| Crystal | Space group | System | Theory | Remark | Result |
|---|---|---|---|---|---|
| reaction RuO(cod)* → RuO* + cod* on Ru(0001) | - | cod: 1,5-cyclooctadiene | RPBE//rev-vdW-DF2 | this method puts whole depositions too far uphill | energy of reaction with all species adsorbed separately 0.69 eV |
| W-doped Σ3 (111)[1$\bar{1}$0] symmetric tilt grain boundary of fcc Rh | - | solute at its minimum-energy site, area per solute 0.75 nm² | r2SCAN | - | closest W-Rh separation at the solute atom 2.66 Å; Bader charge of solute W 1.18 e; volume of the Voronoi polyhedron around the W solute 13.5 Å3 |
| SiO$_2$-on-Si$_3$N$_4$ structure | - | N atom (bonded to 3 Si at 1.71 to 1.79 Å; 3.1 Å from the defect's centre; 3.9 Å into the amorphous Si3N4 from the interface) at an N vacancy (charge +1; 5.8 Å into the amorphous Si3N4 from the interface) in a stack | PBEsol ΔSCF on HSE06 geometries | atoms' shifts narrowly missed their lab check; one small model of the interface; atoms move off their sites; not converged with the cell's size | core-level shift (CLS) of N 1s from its mean binding energy inside the pristine (defect-free) amorphous Si$_3$N$_4$ -0.10 eV; N 1s initial-state shift with respect to the average binding energy in the interior of the amorphous Si$_3$N$_4$ without the defect -0.03 eV |
| amorphous InGaZnO$_4$ with 6.9 OH/nm² | - | reaction O-H* + O-SiMe2(NMe2)* → (O)2SiMe2* + HNMe2 (later ligand exchange; following O-H* + SiMe2(NMe2)2 → O-SiMe2(NMe2)* + HNMe2; the grafted Si is bonded to one O of the surface), lateral cell area of 1.16 nm² | rev-vdW-DF2//r2SCAN+rVV10 | r2SCAN+rVV10 missed its lab check on barriers; a higher saddle may lie on the way; may be largely strain; one patch of a glass that a learned potential made; the saddle covers only part of the step | E$_a$ 1.07 eV |
| clean copper (111) surface | - | reaction [C2H5O]* + Hf(OtBu)4 → OtBu* + [C2H5O]Hf(OtBu)3 (Hf(OtBu)4 = tetrakis(tert-butoxo)hafnium) at a full inhibitor layer of ethanol (bound by EtOH → C2H5O* + ½ H2; 4.7 per nm²), 10 Pa gas pressure, 1.48 nm² cell | transition-state theory on r2SCAN+rVV10 | not checked against measurements; a surface atom is drawn up, over an unknown barrier; no saddle was found; the products lie above the transition state; with estimated vibrations | log10(net TOF / s⁻¹) at 150 °C, without competing reactions -16.7; log10(net TOF / s⁻¹) at 250 °C, without competing reactions -13.2; log10(net TOF / s⁻¹) at 350 °C, without competing reactions -10.9 |
| the reaction Ti(CH3)2Cp2* → Ti(cyclo[CCHCHCHCH])(CH3)2(Cp)* + H* on Al-terminated Al3Ti(110) precovered with 2.7 CH3CH(CH2)CH3 per nm² | - | 1.87 nm² cell | harmonic transition-state theory on optB88-vdW//rev-vdW-DF2 | the same calculation in rev-vdW-DF2 missed its lab check on clean surfaces' barriers; the barrier may be too high, as the path starts above the reactants' lowest state; may be too fast, as any rise to the separated fragments isn't counted | common logarithm of the reaction probability per surface collision from the gas phase at 300 °C, layer blocking not included -10.1 |
| surface-fluorinated ($\bar{1}$11)-oriented monoclinic HfO$_2$ (fluorine areal density 18.3 nm⁻²) | - | surface Hf atom (bonded to 4 O and 4 F; 2.4 Å below the adsorbate-free surface's top heavy atom; one of 3 alike) beside intact adsorbed SiMe3(NMe2), adsorbed at an areal density of 0.76/nm² | HSE06 ΔSCF on r2SCAN+rVV10 geometries | its lab check passed, but had no case like this; the surface is metastable, as it has a lower form; a bond of the surface opens; less sure for a transition metal in a compound | Hf 4f7/2 binding energy shift relative to the substrate peak 0.91 eV |
| Y in place of Hf at the 180° domain wall on (010) in polar orthorhombic (Pca21) HfO2 | - | with the tetragonal pattern reversed and the polar layers in register, which is locally Pbca, at +1% biaxial strain across the polar axis, charge -1, defect at (0, 0, 0) of the non-polar parent's cell, one defect per 53 Å² of wall, wall moving with oxygen crossing the cation plane | LDA on r2SCAN+rVV10 geometries | not checked against measurements | activation energy for motion of an equal area of pristine domain wall 0.855 eV |
| Nb | Im$\bar{3}$m | isolated 2.99 nm thick (100) slab, 18-layer slab | r2SCAN | not checked against measurements | energy ΔE above the bulk crystalline phase (T = 0 K) 0.184 eV per atom; excess energy per unit nominal surface area at 0 K 2.40 J m⁻² |
| gas-phase dissociative ionization e⁻ + SiH(NEt2) → SiH + NEt2⁺ (rearranged) + 2 e⁻ | - | - | CCSD(T)//ωB97X-D3(BJ) | not checked against measurements | E$_{th}$ (thermochemical, 0 K) 9.20 eV |
| AlMe3 adsorbed on fluorinated α-Al2O3(0001), with 5.1 terminal F and 5.1 bridging F per nm² | - | molecular adsorption, coverage 0.73 nm⁻² | RPBE-D3//r2SCAN+rVV10 | not checked against measurements; partly dissociated, with a bond stretched by over 18%; counts from the monomer, though the vapour can be largely dimers; at best metastable, as a reacted form is lower in r2SCAN+rVV10 | adsorption energy (negative if bound) -1.37 eV |
| diamond cubic Si | Fd$\bar{3}$m | F$_{i}$–C$_{Si}$ complex, most stable geometry for each charge state | DD-r2SCAN | - | relaxation volume for q = +1, E$_F$ at the VBM -12.1 Å3; relaxation volume (charge state +1, electron reservoir at the CBM) -14.8 Å3; biaxial strain coefficient of the defect formation energy ((001) plane, tensile positive), lowest value over all orientations, charge state +1, Fermi energy at the valence-band edge 76 meV/%; largest (most positive) strain derivative of the formation energy among defect orientations, (001) biaxial tension, charge state +1, Fermi level at the valence band maximum 104 meV/%; minimum ∂E$_{form}$/∂ε over orientations, uniaxial tension along [110] with lateral relaxation, charge state +1, Fermi level at E$_v$ -10 meV/%; max. dE_f/dε over orientations (uniaxial stress ∥ [110], tensile ε > 0, q = +1, E$_F$ = E$_{VBM}$) 91 meV/% |